IrIn2(101) surface (space group I4/mcm), slab thickness = 12.8 Å by DFT (LDA) (remark: doubtful: it includes the strain energy of another functional's geometry) → surface energy 1.31 J/m2
A15 Nb3Al, Ag incorporated on the Nb sublattice (AgNb), 1 of 24 replaced by r²SCAN+SOC → density of states within about 0.4 eV of the Fermi level 0.974 states/eV per atom
BaTiO3 (space group C2221), Rb incorporated on the Ba sublattice (RbBa) (site 2 of 2), 1 of 6 replaced by DFT-r2SCAN → substitution energy 4.80 eV
YWN3 (space group Cmcm), neutral W self-interstitial (W_i), calculated in a cell of 30 atoms by DFT-HSE06 (remark: doubtful) → computed widest gap near the Fermi level 1.002 eV
Hf2RuZn (space group P4/mmm) by DFT-PBEsol → density of states within about 0.4 eV of the Fermi level 0.482 states/eV per atom
TiTaNbMn3 (space group I4/mmm) by DFT-PBEsol → formation energy -0.26 eV/atom
Al2BP3 (space group Imm2), (100) surface, 5.4 Å film by DFT (LDA) → electron affinity 5.37 eV
Ti3N(10-10) surface (space group R-3c), slab thickness = 4.4 Å by DFT (LDA) → density of states within about 0.2 eV of the Fermi level 1.004 states/eV per atom
Pd8Zn2As(001) surface (space group Immm), slab thickness = 13.2 Å by DFT-r2SCAN → mean distance to the nearest neighbour 2.539 Å, distance between the film's outermost nuclei 11.36 Å, shortest distance between two atoms 2.397 Å
ordered Hf0.75Ti0.25SSe (space group Pm) by HSE06+D3 → volume 23.4 Å³/atom
ordered Sn0.5Ge0.5 (space group Cm), neutral Ge monovacancy (VGe) (next to 1 Ge and 3 Sn), 36-atom cell, Sn-rich growth conditions by MACE-MPA-0 (machine-learned potential) → formation energy 0.91 eV
H3GaNF3 (space group Aem2) by r²SCAN+D3(BJ) (remark: doubtful: it includes the strain energy of another functional's geometry) → formation energy -1.74 eV/atom